Simulation summary

* ordered Ta₀.₅Nb₀.₅O₂ (001) (C2/m), O-terminated, with Ta beneath: r2SCAN meta-GGA outer atoms move out from slab middle (O) -0.01 Å